DFT results

Task: estimate the BLYP result for magnesium germanium nitride (MgGeN$_{2}$) [R3m, #160].
Answer: G$_{VRH}$ 61.27 GPa, Young's modulus E in the Hill approximation 154.6 GPa, C$_{11}$ 200.6 GPa, C$_{12}$ 73.38 GPa, C$_{13}$ 40.75 GPa and C$_{33}$ 263.9 GPa

Q: What does PET-MAD-S 1.6 (machine-learned potential) give for TaGaRb$_{4}$F$_{12}$ [P$\bar{3}$m1, #164]?
A: The G$_{VRH}$ is 12.51 GPa, the Young's modulus E in the Hill approximation is 31.23 GPa, the C$_{11}$ is 50.99 GPa, the C$_{12}$ is 18.02 GPa, the C$_{13}$ is 10.62 GPa and the C$_{33}$ is 23.02 GPa.

Q: What does LDA give for CdHgSSe [R3m]?
A: The G$_{VRH}$ is 15.74 GPa, the Young's modulus E in the Hill approximation is 43.53 GPa, the C$_{11}$ is 88.22 GPa, the C$_{12}$ is 51.36 GPa, the C$_{13}$ is 45.89 GPa and the C$_{33}$ is 94.87 GPa.

Q: What does PBE+D3(BJ) give for GaInSeTe [P$\bar{3}$m1, #164]?
A: The G$_{VRH}$ is 15.72 GPa, the Young's modulus E in the Hill approximation is 39.61 GPa, the C$_{11}$ is 63.41 GPa, the C$_{12}$ is 19.40 GPa, the C$_{13}$ is 12.20 GPa and the C$_{33}$ is 40.60 GPa.

Task: estimate the PET-OMat-S (machine-learned potential) result for NiCoSi$_{2}$As$_{2}$ [R3m, #160] (remark: doubtful: it relaxed to a cell whose proportions differ from the given one's by over 8%).
Answer: G$_{VRH}$ 13.53 GPa, Young's modulus E in the Hill approximation 39.28 GPa, C$_{11}$ 150.6 GPa, C$_{12}$ 122.5 GPa, C$_{13}$ 128.7 GPa and C$_{33}$ 146.8 GPa

Q: What does PBEsol give for L12 Au$_{3}$Ni?
A: The G$_{VRH}$ is 31.53 GPa, the Young's modulus E in the Hill approximation is 89.47 GPa, the C$_{11}$ is 208.0 GPa, the C$_{12}$ is 172.1 GPa, the C$_{44}$ is 46.02 GPa and the Poisson's ratio (Voigt–Reuss–Hill average) is 0.419.

Task: estimate the MACE-MPA-0 (machine-learned potential) result for AlInCu$_{2}$O$_{4}$ [P$\bar{3}$m1, #164].
Answer: G$_{VRH}$ 42.74 GPa, Young's modulus E in the Hill approximation 115.6 GPa, C$_{11}$ 172.8 GPa, C$_{12}$ 81.48 GPa, C$_{13}$ 87.92 GPa and C$_{33}$ 378.4 GPa

Task: estimate the PET-OMat-S (machine-learned potential) result for AlGaInSb$_{3}$ [P6$_{3}$mc, #186].
Answer: G$_{VRH}$ 23.12 GPa, Young's modulus E in the Hill approximation 58.72 GPa, C$_{11}$ 75.08 GPa, C$_{12}$ 31.23 GPa, C$_{13}$ 19.70 GPa and C$_{33}$ 91.28 GPa

Task: estimate the PET-MAD-S 1.6 (machine-learned potential) result for GaBaCuF$_{6}$ [P312, #149].
Answer: G$_{VRH}$ 9.34 GPa, Young's modulus E in the Hill approximation 26.64 GPa, C$_{11}$ 82.51 GPa, C$_{12}$ 65.98 GPa, C$_{13}$ 46.52 GPa and C$_{33}$ 69.11 GPa

Q: What does PBE give for Cs3NbAl2C3 [P-62m] (remark: doubtful)?
A: The G$_{VRH}$ is 19.12 GPa, the Young's modulus E in the Hill approximation is 50.99 GPa, the C$_{11}$ is 127.3 GPa, the C$_{12}$ is 89.69 GPa, the C$_{13}$ is 4.60 GPa and the C$_{33}$ is 68.12 GPa.

Q: What does SevenNet-0 (machine-learned potential) give for GeSn$_{2}$N$_{4}$ [R3m, #160]?
A: The G$_{VRH}$ is 74.83 GPa, the Young's modulus E in the Hill approximation is 194.3 GPa, the C$_{11}$ is 277.6 GPa, the C$_{12}$ is 108.1 GPa, the C$_{13}$ is 93.88 GPa and the C$_{33}$ is 297.5 GPa.

Task: estimate the GFN1-xTB (tight binding) result for AlGa$_{5}$P$_{4}$As$_{2}$ [Cm, #8].
Answer: G$_{VRH}$ 35.76 GPa, Young's modulus E in the Hill approximation 90.78 GPa, Poisson's ratio (Voigt–Reuss–Hill average) 0.269, calculated Vickers hardness (empirical relation) 5.400 GPa, aggregate compressional wave velocity V$_{P}$ 5.342 km s⁻¹ and polycrystalline shear wave velocity 3.002 km s⁻¹

Q: What does MACE-MPA-0 (machine-learned potential) give for Co2Cu2InGa [P-6m2]?
A: The G$_{VRH}$ is 46.49 GPa, the Young's modulus E in the Hill approximation is 124.9 GPa, the C$_{11}$ is 216.1 GPa, the C$_{12}$ is 134.8 GPa, the C$_{13}$ is 62.18 GPa and the C$_{33}$ is 247.8 GPa.

Q: What does MACE-MPA-0 (machine-learned potential) give for CoFe$_{5}$Te$_{6}$ [P$\bar{3}$m1, #164]?
A: The G$_{VRH}$ is 47.70 GPa, the Young's modulus E in the Hill approximation is 110.2 GPa, the C$_{11}$ is 106.7 GPa, the C$_{12}$ is 9.81 GPa, the C$_{13}$ is 32.84 GPa and the C$_{33}$ is 122.3 GPa.

Q: What does PET-OMat-S (machine-learned potential) give for V$_{2}$TiHfO$_{8}$ [Pm, #6]?
A: The G$_{VRH}$ is 23.36 GPa and the Young's modulus E in the Hill approximation is 62.53 GPa.

Task: estimate the PBEsol result for LuBiAl2O6 [Fm-3m].
Answer: G$_{VRH}$ 136.3 GPa, Young's modulus E in the Hill approximation 337.1 GPa, C$_{11}$ 377.9 GPa, C$_{12}$ 130.6 GPa and C$_{44}$ 145.6 GPa

Q: What does SevenNet-l3i5 (machine-learned potential) give for Co3Ga2Sn2 [Cm]?
A: The G$_{VRH}$ is 38.77 GPa, the Young's modulus E in the Hill approximation is 105.3 GPa, the Poisson's ratio (Voigt–Reuss–Hill average) is 0.358, the aggregate compressional wave velocity V$_{P}$ is 4.666 km s⁻¹, the polycrystalline shear wave velocity is 2.192 km s⁻¹ and the elastic Debye temperature θ$_{D}$ is 289.9 K.

Q: What does PET-OMat-S+D3(BJ) (machine-learned potential) give for indium monosulfide (InS) [P$\bar{6}$m2, #187]?
A: The G$_{VRH}$ is 17.77 GPa, the Young's modulus E in the Hill approximation is 44.38 GPa, the C$_{11}$ is 72.94 GPa, the C$_{12}$ is 20.83 GPa, the C$_{13}$ is 12.67 GPa and the C$_{33}$ is 40.15 GPa.

Task: estimate the SevenNet-l3i5+D3(BJ) (machine-learned potential) result for Ga$_{3}$InSe$_{4}$ [P3m1, #156].
Answer: G$_{VRH}$ 13.73 GPa, Young's modulus E in the Hill approximation 35.86 GPa, C$_{11}$ 73.27 GPa, C$_{12}$ 34.29 GPa, C$_{13}$ 11.43 GPa and C$_{33}$ 39.60 GPa

Task: estimate the PET-OMat-S (machine-learned potential) result for InGaAsSb [R3m, #160].
Answer: G$_{VRH}$ 26.20 GPa, Young's modulus E in the Hill approximation 66.03 GPa, C$_{11}$ 86.51 GPa, C$_{12}$ 30.12 GPa, C$_{13}$ 21.33 GPa and C$_{33}$ 94.56 GPa

Q: What does PET-MAD-S 1.6 (machine-learned potential) give for NbHfCN [P3m1, #156]?
A: The G$_{VRH}$ is 169.7 GPa, the Young's modulus E in the Hill approximation is 421.6 GPa, the C$_{11}$ is 512.5 GPa, the C$_{12}$ is 158.2 GPa, the C$_{13}$ is 129.4 GPa and the C$_{33}$ is 594.4 GPa.

Task: estimate the PET-OMAD-S (machine-learned potential) result for Cd$_{6}$S$_{5}$Se [P$\bar{3}$m1, #164].
Answer: G$_{VRH}$ 34.48 GPa, Young's modulus E in the Hill approximation 89.83 GPa, C$_{11}$ 120.1 GPa, C$_{12}$ 51.82 GPa, C$_{13}$ 55.56 GPa and C$_{33}$ 115.9 GPa

Task: estimate the PET-OMat-S (machine-learned potential) result for IrPdNi2Si4 [Pm].
Answer: G$_{VRH}$ 78.09 GPa, Young's modulus E in the Hill approximation 202.9 GPa, Poisson's ratio (Voigt–Reuss–Hill average) 0.299, aggregate compressional wave velocity V$_{P}$ 5.785 km s⁻¹, polycrystalline shear wave velocity 3.096 km s⁻¹ and elastic Debye temperature θ$_{D}$ 432.8 K

Task: estimate the MACE-MPA-0 (machine-learned potential) result for LiLu4AlTe8 [F-43m].
Answer: G$_{VRH}$ 13.02 GPa, Young's modulus E in the Hill approximation 34.40 GPa, C$_{11}$ 46.15 GPa, C$_{12}$ 25.09 GPa and C$_{44}$ 15.00 GPa